First-principles data

Cr1 Hf1 N3 Zr1 in P3m1, trigonal by GGA-PBEsol (remark: not the ground state) -> total magnetic moment per atom 0.31 Bohr magnetons per atom